| Compound | Symmetry | System | Theory | Remark | Result |
|---|---|---|---|---|---|
| hexagonal close-packed elemental ruthenium | - | tin at a substitutional site (Sn_Ru) | DFT (PBEsol) | this method missed its lab check | relaxation volume 5.8 Å^3; slope of the defect formation energy versus biaxial strain in the (001) plane (tensile positive) -132 meV/%; slope of defect formation energy vs. axial tensile strain, uniaxial stress in the [100] direction -49 meV/% |
| gas-phase dissociation WEtF5 → WEtF4 + F | - | - | PBE0-D3(BJ)//ωB97X-D3(BJ) | not checked against measurements | D_0 4.19 eV |
| the reaction Ir(MeCp)* + H* → Ir* + MeCpH* on Ir(211) | - | MeCpH: 1-methylcyclopentadiene | harmonic transition-state theory on RPBE//rev-vdW-DF2 | the saddle is only one stage's, and another may be higher; the barrier may be too low, as DFT didn't follow the whole path; DFT didn't follow the whole path | log10(k_f/s⁻¹) at 200 °C, per site at unit coverages -7.7; log10(k_f/s⁻¹) at 300 °C, per site at unit coverages -4.4; log10(k_f/s⁻¹) at 400 °C, per site at unit coverages -2.0; lg(k_rev/s⁻¹) at 300 °C, site-normalised, unit coverages 1.2 |
| monoclinic HfO2 | P21/c | interstitial B, net spin 0 μB at charge +1 and 1 μB at charge 0 | HSE06 hybrid DFT | one charge is never the lowest (negative U); from an extrapolated curve; such values missed their lab check | E(q = 0, R_eq of q = +1) − E(q = 0, R_eq of q = 0) 0.95 eV; HR factor, q = 0, starting at the q = +1 geometry 22 |
| short-circuited W(110)/Pca2_1-Hf0.5Zr0.5O2(001)/W(110) heterostructure | - | 8 cation planes thick, ordered alloy, bcc W strained to fit the film, abrupt single-domain model, polarization counted from cubic fluorite, with 1/2 O added for each outermost cation at its top interface, polarized toward the top interface, at the interface that the polarization points away from | r2SCAN+rVV10 | not checked against measurements | Zr(film)–W(electrode) contacts per unit interface area 13.9 per nm²; shortest Zr(film)–W(electrode) distance 2.94 Å; average length of interfacial contacts between Zr atoms of the film and W atoms of the electrode 3.40 Å |
| InGaZnO4 with an amorphous structure | - | Ga atom (bonded to 5 O; 3.79 Å from the defect) at interstitial H (charge -1; as H on metal; nearest metals Zn at 1.6 Å, In at 2.0 Å, Zn at 2.5 Å, Zn at 2.5 Å and Ga at 3.0 Å) | LAK on r2SCAN geometries | such values missed their lab check; a learned potential made the glass; usually not the lowest form at this charge | ⁷¹Ga quadrupolar coupling constant C_Q -28.5 MHz |
| gas-phase ion-pair dissociation e⁻ + B2Br4 → BBr2BBr⁺ + Br⁻ + e⁻ | - | parent molecule: diboron tetrabromide | ωB97M-V//ωB97X-D3(BJ) | not checked against measurements | reaction threshold energy from thermochemistry at 0 K 8.04 eV |
| V_O in a-In-Zn-O (In:Zn = 1:5) | - | 150-atom sample no. 1, Fermi level at the conduction band minimum, against ½O2 | HISS | a learned potential made the glass; not checked against measurements; corrected for the glass's own relaxation | lowest defect formation energy over all sites, charge state +2 2.65 eV |
| amorphous Al2O3 with 7.2 OH per nm² | - | Mo(CO)6 adsorbed on a full inhibitor layer of 1-octanethiol (bound by OctSH + OH* → C8H17S* + H2O; 4.5 per nm²), less one molecule per cell,, 1.11 nm² cell | transition-state theory on ωB97M-V//r2SCAN+rVV10 | not checked against measurements; one patch of a glass that a learned potential made; the slab has a lower form; with estimated vibrations | k_B T² d ln k_des/dT for molecular desorption at 250 °C 0.36 eV; log10 of the molecular desorption rate constant in s⁻¹ at 150 °C 12.1; log10 of the molecular desorption rate constant in s⁻¹ at 250 °C 12.9 |
| D022 vanadium trialuminide | - | r2SCAN structure | DFT (PBEsol) | - | Sharvin conductance per unit area through the (001) plane 0.122 ×10¹⁵ S/m²; Sharvin conductance per unit area through the (100) plane 0.0962 ×10¹⁵ S/m²; Sharvin conductance per unit area through the (110) plane 0.0928 ×10¹⁵ S/m²; Sharvin conductance per unit area through the (101) plane 0.105 ×10¹⁵ S/m²; Sharvin conductance per unit area through the (111) plane 0.0992 ×10¹⁵ S/m² |
| surface step TiCl4* + H* ⟶ TiCl3* + HCl* on Al3Ti(110) terminated by Al | - | - | harmonic transition-state theory on RPBE//rev-vdW-DF2 | - | log10(k_f/s⁻¹) at 200 °C, per site at unit coverages -3.3; log10(k_f/s⁻¹) at 300 °C, per site at unit coverages -0.2; log10(k_f/s⁻¹) at 400 °C, per site at unit coverages 1.9; lg(k_rev/s⁻¹) at 300 °C, site-normalised, unit coverages 8.7 |
| SiMe3(NEt2) adsorbed on β-Si3N4(0001) with 6.0 F and 6.0 NH per nm² | - | coverage 0.67 per nm², intact | HSE06-D3//r2SCAN+rVV10 | not checked against measurements | adsorption energy (negative if bound) -0.63 eV |